First-principles data

compound  symmetry  system  method  electron effective mass [m_0]
C10H6Br6N2O2  P-1  -  r²SCAN+D3(BJ)  1.80
Cs2NaGaBr6  No. 225  using the Cs2NaInBr6 cell parameters  WC  0.32
CuCdGaS3  No. 8  P1 ordering, 57% unlike pairs  r²SCAN+D3(BJ)  0.15
Rb3KIn4Bi4H4  R3m  on the lattice of Rb3KIn4Sb4H4  r2SCAN  0.04